DFT results

Mg2Sb in F-43m by r2SCAN -> cell volume per atom 26.1 Å³ per atom
Cu9Ga13S24 in P-4 by a calculation of effective masses (r2SCAN on HSE06+D3's structure, without spin-orbit coupling) -> m_h* along the lightest direction 1.88 m0, m_h* along the heaviest direction 12.58 m0, minimum interband spacing to the next-higher band over near-edge electron states 0.33 eV, minimum VB1–VB2 splitting over states near the VBM 0.01 eV
CsZnAs in P6_3/mmc by r2SCAN+rVV10 -> density ρ 5.03 g/cm³, energy above the lowest-energy combination of other phases -74 meV/atom, cohesive energy per atom 2.41 eV/atom
ZnF2 in Pa-3, temperature: 300 by Boltzmann equation in r2SCAN -> r2SCAN direction-averaged lattice thermal conductivity κ_L at room temperature 4.71 W/(m K)